Computed values

Crystal	Symmetry	Case	Theory	Remark	Surface energy [J/m²]	experiment
La<sub>2</sub>O<sub>4</sub> (001)	C2/m, monoclinic	-	r2SCAN+rVV10	-	0.99	-
Zr<sub>2</sub>Sb<sub>2</sub>H (20-1)	C2/m, monoclinic	-	r2SCAN+rVV10	-	0.94	-
HfWRe	Imma	(001) surface	r2SCAN	-	3.35	-
GdFeNi4	P-6m2	(30-31) surface	r2SCAN	-	1.97	-
W<sub>2</sub>Li<sub>3</sub>N<sub>5</sub> (101)	I4<sub>1</sub>, tetragonal	-	r2SCAN	-	0.86	-
AlCuZr<sub>4</sub> (110)	P4/mmm, tetragonal	-	r2SCAN	-	1.75	-
ZnTi<sub>6</sub>Sb (201)	Pm-3, cubic	-	r2SCAN	-	1.74	-
CdPb<sub>15</sub>Te<sub>16</sub> (210)	Im-3m, cubic	-	r2SCAN	-	0.28	-
GaInAg<sub>2</sub>O<sub>4</sub> (100)	P2/m, monoclinic	-	r2SCAN	-	0.82	-
VMg<sub>2</sub>BiO<sub>6</sub> (130)	Cmcm, orthorhombic	-	r2SCAN	-	0.74	-
K<sub>3</sub>Ge(OH)S<sub>3</sub>·H<sub>2</sub>O (11-1)	P-1, triclinic	-	r2SCAN+rVV10	perhaps lowered by a distortion	0.33	-
V5Ge	Cmmm	(010) surface	r2SCAN	-	2.18	-
Ru<sub>3</sub>Sc<sub>3</sub>Pa (10-10)	R3m, rhombohedral	-	r2SCAN	-	1.61	-
Hf<sub>3</sub>CaN<sub>4</sub> (01-18)	R-3m, rhombohedral	-	r2SCAN	-	1.42	-
Cu<sub>4</sub>ScLa (20-23)	P6/mmm, hexagonal	-	r2SCAN	-	1.27	-
Ru<sub>3</sub>LaB<sub>2</sub> (10-11)	P6/mmm, hexagonal	-	r2SCAN	-	1.90	-
NbRuB	Pmma	(301) surface	r2SCAN	-	3.07	-
AlFe<sub>3</sub>Zr<sub>2</sub> (10-12)	P6<sub>3</sub>/mmc, hexagonal	-	r2SCAN+rVV10	-	2.52	-
ZnMg<sub>4</sub>O<sub>5</sub> (31-2)	C2/m, monoclinic	-	r2SCAN+rVV10	-	1.22	-
PbHf<sub>24</sub>Si<sub>15</sub> (011)	Imm2, orthorhombic	-	r2SCAN	-	2.03	-
orthorhombic NbSrO<sub>3</sub> (121)	-	-	r2SCAN+rVV10	-	1.69	-
A15 Cr (100)	-	non-spin-polarized	r2SCAN	-	3.67	Cr (bcc, Im-3m): mean surface energy = 2.2 J/m²
GaCd<sub>2</sub>CuS<sub>4</sub> (11-1)	Cm, monoclinic	-	r2SCAN	-	0.37	-
PtMgGd (11-21)	P-62m, hexagonal	-	r2SCAN	-	1.09	-
NbV3C2	Imma	(211) surface	r2SCAN+rVV10	-	3.00	-
V<sub>3</sub>Ta<sub>2</sub>Si (20-23)	P6<sub>3</sub>/mmc, hexagonal	-	PBEsol	-	2.96	-
Ni<sub>4</sub>La<sub>2</sub>GeSb<sub>3</sub> (101)	P4mm, tetragonal	non-spin-polarized	r2SCAN	-	1.06	-
MgSb<sub>2</sub> (101)	Immm, orthorhombic	-	r2SCAN+rVV10	-	0.41	-
Fe2Co3	I4/mmm	(105) surface	r2SCAN	-	2.67	-
OsRe (10-11)	P-6m2, hexagonal	-	r2SCAN	-	3.76	-
Ta<sub>8</sub>Ti (210)	I4/mmm, tetragonal	-	PBEsol	-	2.63	-
SrMg11Pt	C2/m	(021) surface	r2SCAN	-	0.78	-